Within r²SCAN, tetragonal TiAg<sub>4</sub> [I4/m] is found to have an EFG tensor eigenvalue V<sub>zz</sub> for Ti of -0.12 ×10²¹ V/m², a η<sub>Q</sub>(Ti) of 0.00, a magnitude of the Ti quadrupole coupling constant of 0.726 MHz, a highest NQR transition frequency for Ti of 0.156 MHz, an EFG tensor eigenvalue V<sub>zz</sub> for Ag of -3.00 ×10²¹ V/m² and a η<sub>Q</sub>(Ag) of 0.12.